Computed values

Ti(NMe2)4 adsorbed on 4H-SiC(0001), with one OH on each top Si atom, coverage 1.02 per nm², intact by r²SCAN+rVV10 (remark: an idealized termination) → shortest nonbonded distance from adsorbate H to surface O 2.40 Å, largest change in Ti-N bond length on adsorption 0.018 Å, largest change in C-H bond length on adsorption 0.011 Å
gas-phase dissociative electron attachment e⁻ + InHEt2 → InEt2⁻ + H by B2GP-PLYP-D3(BJ)//ωB97X-D3(BJ) (remark: not checked against measurements) → thermochemical threshold energy at 0 K 1.62 eV
hydroxylated monoclinic HfO2(-111) slab with a terminal OH density of 2.3 nm⁻² and a bridging OH density of 2.3 nm⁻², reaction MoO2Cl2 → MoO2Cl* + Cl*, 1.31 nm² cell by r²SCAN+rVV10 (remark: not checked against measurements; other bonds change too) → reaction energy (from the separated reactants to the adsorbed products) -2.34 eV
Si0.5Ge0.5(100)-(2×1), with one Cl on each dimer atom, after replacing 4.9 Cl per nm² by F, reaction Cl(surface) + HF(g) → F(surface) + HCl(g), 1.23 nm² cell by RPA@PBEsol//r²SCAN+rVV10 (remark: r2SCAN+rVV10 missed its lab check on metals; a rebuilt layer, which a real surface needn't reach; one random arrangement of the alloy) → mean reaction energy (from zero up to this coverage) -0.05 eV
gaseous RhF(OH)⁻, anion of: fluoro(hydroxo)rhodium by ωB97M-V//ωB97X-D3(BJ) → ground-state spin multiplicity 3
the gas-phase ion-pair formation e⁻ + 2-C4F8 → CF3CFCF⁺ (rearranged) + CF3⁻ + e⁻, parent molecule: (E)-octafluoro-2-butene by PBE0-D3(BJ)//ωB97X-D3(BJ) (remark: not checked against measurements) → thermochemical threshold energy at 0 K 10.03 eV
IGZO (InGaZnO4) (P2/m), Sb at the Ga position, with its cations ordered, net spin 0 μB at charge +2 and 1 μB at charge +1 by HISS (remark: one charge is never the lowest (negative U); this method missed its lab check) → transition level above valence band (+2/+1) 3.45 eV, transition level below conduction band (+2/+1) 0.59 eV
gas-phase reaction Cu(Me-amd) → CuH + CH3NC(CH3)NCH2, Me-amd: N,N'-dimethylacetamidinate by ωB97M-V//PBE0-D3(BJ) (remark: this method missed its lab check on main-group barriers; the saddle lies below the separated products) → activation enthalpy at 298 K (one step) 67.9 kJ/mol
bare NiAl(110) following oxygen adsorption, 8.7 × 10¹⁴ cm⁻² O added, removal of one surface atom as NiO(g), 0.92 nm² cell by rev-vdW-DF2//r²SCAN+rVV10 (remark: not checked against measurements; a rebuilt layer, which a real surface needn't reach; an upper bound; r2SCAN+rVV10's magnetism here may be an artefact) → removal energy (at the easiest site found, with any ligands taken from the surface) 7.21 eV
3-hexyne adsorbed on dried amorphous SiO2, with strained, exposed Si and 1.4 free OH per nm², coverage 0.69 per nm², intact by ωB97M-V//r²SCAN+rVV10 (remark: the same calculation in r2SCAN+rVV10 missed its lab check; one small patch, and a learned potential made the glass; the surface is metastable, as it has a lower form; at best metastable, as a reacted form is lower in r2SCAN+rVV10) → adsorption energy (negative if bound) -0.89 eV
cobalt disilicide (CoSi2) (Fm-3m), Al in an interstitial position by RPBE (remark: not checked against measurements) → formation energy relative to that of Al's most stable site (extreme Co-rich limit, where a native defect costs no energy) 1.20 eV, formation energy relative to that of Al's most stable site (extreme Si-rich limit, where a native defect costs no energy) 0.74 eV, formation energy relative to that of Al's most stable site (chemical potentials midway between their two extremes) 0.97 eV
wurtzite GaN with Mg on 25% of the cation sites and Zr on 25% of the cation sites, stress-free, one quasi-random Ga24Mg12Zr12N48 cell, uniform polarization reversal through the layered hexagonal structure by r²SCAN+rVV10 (remark: this method missed its lab check; real films switch at far lower fields) → intrinsic coercive field from the path's steepest slope (forward) 12.1 MV/cm, intrinsic coercive field from the path's steepest slope (backward) 13.0 MV/cm
polar orthorhombic (Pca21) ZrO2 with Ce on 6.25% of the cation sites, (111) film at -3% biaxial strain, one quasi-random Zr30Ce2O64 cell, uniform polarization reversal through the tetragonal structure by LDA (remark: not checked against measurements) → switching barrier 24.6 meV per formula unit, energy of the reversed state relative to the start, with the dopants left in place 10.6 meV per formula unit, spontaneous polarization (half the charge switched along c) 58.4 μC/cm²
Si–N bond-breaking reaction between H2SO4 and Si(NHSiH3)2(OH)-NHSiH3 (silicon nitride in the cluster approximation) under aqueous conditions, 3 further explicit waters, etchant at 1 mol/L, its parts already together, associative path by ωB97M-V/C-PCM//B3LYP-D4 (remark: this method missed its lab check) → Gibbs energy of the third transition state relative to the separated reactants (Si-N breaks, 25 °C) 0.4 kJ/mol, Gibbs energy of the product complex relative to the separated reactants (25 °C) -58.4 kJ/mol
Al(CH3)3 adsorbed on the Mo(110) surface precovered with 10.7 × 10^14 F atoms/cm², 1.12 nm² cell by RPBE//rev-vdW-DF2 (remark: the same calculation in rev-vdW-DF2 missed its lab check on clean surfaces; the layer rearranges into a higher form than its reference, and a lower one may exist; the layer has a lower arrangement that the search missed) → adsorption energy (negative if bound) -0.17 eV
hydroxylated wurtzite ZnO(0001), OH_br density = 5.6 nm⁻² (br = bridging), reaction O-H* + O-GaEt2* → (O)2GaEt* + C2H6 (later ligand exchange; following O-H* + GaEt3 → O-GaEt2* + C2H6; the grafted Ga is bonded to one O and one OH of the surface), 1.08 nm² cell by transition-state theory on r²SCAN+rVV10 (remark: this method missed its lab check on barriers; may be largely strain; the polar slab has an unscreened field) → log10 of the rate constant of crossing the barrier in s⁻¹ (100 °C) -3.6, log10 of the rate constant of crossing the barrier in s⁻¹ (200 °C) -0.2, log10 of the rate constant of crossing the barrier in s⁻¹ (300 °C) 2.1, log10 of the rate constant of crossing the barrier in s⁻¹ (400 °C) 3.7
amorphous In-Ga-Zn oxide (In:Ga:Zn = 1:3:6), O atom (neighbours Ga at 1.93 Å (which has 4 O), Zn at 1.96 Å (3 O), Zn at 1.97 Å (4 O), In at 2.25 Å (6 O); 2.26 Å from the defect) at an O vacancy (charge 0; the missing O was bonded to 2 In, 1 Ga and 1 Zn; nearest metals Zn at 1.8 Å, In at 1.8 Å, Ga at 2.3 Å, In at 2.6 Å and Zn at 3.3 Å), 1 eV broadening, energy scale calibrated to ZnO's measured peak by LAK with a full core hole on r²SCAN geometries (remark: such values missed their lab check; a learned potential made the glass; it may ionize in a larger cell) → onset of the O K-edge absorption (where the cross-section reaches 0.25 Mb) 532.07 eV, centroid of the O K-edge absorption (over 528 to 548 eV) 538.68 eV, peak energy of the O K-edge absorption (1st of 4 peaks) 534.7 eV, peak energy of the O K-edge absorption (2nd of 4 peaks) 538.1 eV, peak energy of the O K-edge absorption (3rd of 4 peaks) 541.8 eV, peak energy of the O K-edge absorption (4th of 4 peaks) 546.0 eV
AlIr (Pm-3m), migration of the S interstitial, under 1 bar each of H2S and H2, as if the solution stayed dilute and no compound formed by PBEsol + harmonic transition-state theory on rescaled r²SCAN geometries and vibrations (remark: not checked against measurements; the real crystal is probably full of vacancies, unlike this ideal one; the small cell strains the interstitial, raising its energy; the small cell strains the saddle, raising its energy) → log10 of the permeability in atoms/(m s) (100 °C) -77.5, log10 of the permeability in atoms/(m s) (400 °C) -34.2, log10 of the permeability in atoms/(m s) (800 °C) -14.1
wurtzite AlN with Y on 41.7% of the cation sites, stress-free, one quasi-random Al28Y20N48 cell, single domain by r²SCAN+rVV10 (remark: not checked against measurements) → piezoelectric constant e33 2.31 C/m², piezoelectric constant e31 -0.79 C/m², piezoelectric constant e15 -0.41 C/m², piezoelectric constant e31,f of a clamped film -2.23 C/m²
amorphous indium zinc oxide with an atomic In:Zn ratio of 5:1, O atom (neighbours In at 2.10 Å (which has 5 O), In at 2.12 Å (5 O), In at 2.15 Å (6 O); 2.96 Å from the defect) at an O vacancy (charge +1; the missing O was bonded to 3 In; nearest metals In at 1.9 Å, In at 2.0 Å, In at 2.1 Å, In at 3.5 Å and In at 3.8 Å) by LAK on r²SCAN geometries (remark: not checked against measurements; a learned potential made the glass; it may ionize in a larger cell; this form is never the stable one in HSE06) → isotropic ¹⁷O hyperfine coupling -38.8 MHz, principal ¹⁷O hyperfine value (smallest in size) -30.2 MHz, principal ¹⁷O hyperfine value (middle in size) -30.6 MHz, principal ¹⁷O hyperfine value (largest in size) -55.7 MHz
SiH(NMe2)3 adsorbed on a free monolayer of MoS2, coverage 0.72 per nm², intact by r²SCAN+rVV10 → shortest nonbonded distance from adsorbate H to surface S 2.78 Å
a-InGaZnO (In:Ga:Zn = 1:2:1) with one O atom replaced by N, Fermi level at the conduction band minimum, against ½N2 and ½O2 by HSE06 (remark: a learned potential made the glass; not checked against measurements, and a related check on crystals missed; a single hole may be bound too weakly) → standard deviation over sites of the formation energy (charge 0) 0.19 eV
initially bare Ru(0001), after adsorbing 11.9 F per nm², reaction HF(g) → F(surface) + 1/2 H2(g), 0.76 nm² cell by rev-vdW-DF2//r²SCAN+rVV10 (remark: r2SCAN+rVV10 missed its lab check) → mean reaction energy (from zero up to this coverage) -0.21 eV
gas-phase reaction ZrBr4 + NH3 → ZrBr3(NH2) + HBr by transition-state theory on ωB97M-V//PBE0-D3(BJ) (remark: not checked against measurements; the barrier from the reactants' complex may be much higher) → log10 of the rate per molecule in s⁻¹ under 100 Pa of the co-reactant (200 °C) -5.2, log10 of the rate per molecule in s⁻¹ under 100 Pa of the co-reactant (300 °C) -3.7, log10 of the rate per molecule in s⁻¹ under 100 Pa of the co-reactant (400 °C) -2.6
amorphous indium gallium zinc oxide with an atomic ratio of In:Ga:Zn = 4:2:3, In atom (bonded to 6 O at 2.09 to 2.31 Å), defect-free, quenched sample 2 by LAK on r²SCAN geometries (remark: such values missed their lab check, which had only other elements; a learned potential made the glass) → quadrupole coupling C_Q of ¹¹⁵In -152 MHz
chlorine-terminated Ge(001)-2×1 surface, neutral Ga atom on Ge's site, 1.28 nm² cell by RPBE//r²SCAN+rVV10 (remark: r2SCAN+rVV10 missed its lab check) → segregation energy from the ninth atomic layer to the top atomic layer (negative if favourable) -0.23 eV, segregation energy from the ninth atomic layer to the second atomic layer (negative if favourable) 0.08 eV, segregation energy from the ninth atomic layer to the third atomic layer (between the dimer rows) (negative if favourable) -0.12 eV, segregation energy from the ninth atomic layer to the third atomic layer (under a dimer row) (negative if favourable) 0.18 eV, segregation energy from the ninth atomic layer to the fourth atomic layer (between the dimer rows) (negative if favourable) -0.07 eV, segregation energy from the ninth atomic layer to the fourth atomic layer (under a dimer row) (negative if favourable) 0.10 eV
reaction Rh(EtCp)(chd)(g) + 13 (CH3)2NNH2(g) → Rh(s) + 13 CH3NCH2(g) + 13 HCN(g) + 43/2 H2(g), chd: 1,3-cyclohexadiene by CCSD(T) with measured sublimation enthalpies → reaction enthalpy at 298 K 15.50 eV
pristine α-Al2O3(0001), Cl atom (bonded to Si; one of 3 alike) of intact adsorbed SiCl4, coverage 0.73 per nm² by PBEsol ΔSCF on r²SCAN+rVV10 geometries (remark: not checked against measurements; at best metastable, as a reacted form is lower) → core-level Cl 2p3/2 binding-energy shift (relative to Cl bonded to Si in gaseous SiCl4) -0.45 eV
β-silicon nitride, migration of the Cr interstitial, path: the lowest for long-range travel along one line, charge +2 by r2SCAN (remark: the supercell may bias an open shell's anisotropy; not checked against measurements) → lowest principal value of the saddle's elastic dipole less the ground state's orientation average (positive if it expands the crystal) -1.6 eV, middle principal value of the saddle's elastic dipole less the ground state's orientation average (positive if it expands the crystal) -0.8 eV, highest principal value of the saddle's elastic dipole less the ground state's orientation average (positive if it expands the crystal) 4.6 eV
the reaction HCHO* → CH2* + O* on Si-terminated MnP-type RhSi(011) (axes b < a < c) by r²SCAN+rVV10//rev-vdW-DF2 (remark: not checked against measurements) → reaction energy (each species adsorbed separately) 0.37 eV
gas-phase DEA reaction BCl2(NH2) + e⁻ → BCl(NH2)⁻ + Cl by B2GP-PLYP-D3(BJ)//ωB97X-D3(BJ) (remark: not checked against measurements) → thermochemical threshold energy at 0 K 4.53 eV
gas-phase dissociative ionization e⁻ + Ti(vinyl)Cl3 → Ti(vinyl)Cl2⁺ + Cl + 2 e⁻ by B2GP-PLYP-D3(BJ)//ωB97X-D3(BJ) (remark: not checked against measurements) → thermochemical threshold energy at 0 K 11.87 eV